Calculated properties

PBEsol on r2SCAN geometries run on Nb2N (space group P-31m), Bi migration by the vacancy mechanism, on Nb's site, paired with a vacancy of Nb (remark: not checked against measurements; activation energies built on it missed their lab check) finished: migration barrier (within the (001) plane) = 4.30 eV, upper bound on the migration barrier (in all three dimensions) = 4.63 eV, top of the highest hop in which the guest moves (above the lowest guest-vacancy pair) = 4.30 eV
PBEsol on r2SCAN geometries run on ScAl (space group Pm-3m), Os diffusion via vacancies, starting from Os_Sc + V_Sc, lowest-energy pair with Os moved to the Al site (remark: not checked against measurements; activation energies built on it missed their lab check) finished: migration barrier (in all three dimensions) = 1.84 eV, top of the highest hop in which the guest moves (above the lowest guest-vacancy pair) = 1.84 eV